Calculated properties

[DFT (r2SCAN)] clean W(110) surface after addition of 1.2 O/nm², recoil ejection of WO from the surface, kick along the outward normal to the group WO as a whole with ligands that it shared with its neighbours, which has 10 W-W and 2 O-W bonds to the surface and whose W lies 1.16 Å below the highest atom, 0.85 nm² cell at 0 K: average W–W bond distance to the substrate before the kick = 2.91 Å, mean oxygen-tungsten bond length to the surface before the kick = 2.05 Å, W-O bond length within the group before the kick = 2.06 Å, total QTAIM charge of the group prior to recoil = -0.79 e, net Bader charge of the kicked tungsten atom prior to recoil = 0.28 e, mean partial charge from Bader analysis on the tungsten attached to it before momentum transfer = 0.05 e